Calculated properties

Fe2Mn (Fd-3m) was studied in r²SCAN, where its V/N equals 13.0 A^3/atom.
Within r²SCAN, GaSb is found to have a shear modulus of 35 GPa and an E-modulus of 86 GPa. Experiment gives it a shear modulus of 34 GPa (polycrystal, 298 K) and a Young's modulus of 85 GPa (polycrystal, 298 K).
Within r²SCAN, for the best-conducting or the mean polarisation, N5O2Sc7 (P-1) is found to have a lowest plasmon excitation energy (polarization-averaged or polarized along the best-conducting direction) of 2.00 eV.
Within r²SCAN with the gap of HSE06, with independent particles, TaOsSb3 (P-4c2) is found to have an Im(ñ) of the film at 193 nm of 2.99, an index of refraction of the film at 193 nm of 1.65 and a thickness needed to block 193 nm light to OD 3 of 35 nm.
Within r²SCAN, Cu3MoO6 (Pa-3) is found to have a V/N of 11.6 A^3/atom.
Within r²SCAN, for the best-conducting or the mean polarisation, L10 CuNi is found to have a lowest plasmon excitation energy (polarization-averaged or polarized along the best-conducting direction) of 4.84 eV.
Ta2PtSe2 (I4/mmm) was studied in r²SCAN+rVV10, where its net spin moment equals 0.00 μ_B/atom.
Within r²SCAN+rVV10, In2Te (P-3m1) is found to have a V/N of 30.1 A^3/atom.
Within r²SCAN+rVV10, Pt5Te6 (R-3m) is found to have a net spin moment of 0.00 μ_B/atom.
Within r²SCAN+rVV10, CsTaTe3 (P63/mmc) is found to have a V/N of 35.6 A^3/atom.
Within HSE06, on the structure from r²SCAN+U, of the electrons alone, at long wavelengths, Cr4Ti5GeO18 (P-1) is found to have a n_max − n_min of 0.150 and an index of refraction of 2.297.
Within Boltzmann equation in PET-MAD, on a structure that the potential relaxed and DFT didn't, AgAlTe2 (I-42d) (temperature: 300) is found to have a fractional contribution of the wave-like channel to κph at T = 300 K from the BTE using a machine-learning potential (MLP) of 3.34 %, a fractional four-phonon scattering rate Γ4/Γ_tot of heat-carrying phonons at 300 K from the Boltzmann transport equation (BTE) using an ML interatomic potential of 22.3 %, a Λ50 at 300 K (phonon BTE, MLIP) of 90.3 nm, a κph(300 K) along a from Boltzmann transport with a machine-learned force field of 2.43 W/(m K), a κ_lat along the b axis at 300 K from the phonon Boltzmann equation with a machine-learned potential of 2.43 W/(m K) and a c-axis κ_lat at 300 K from Boltzmann transport with a machine-learned force field of 2.23 W/(m K).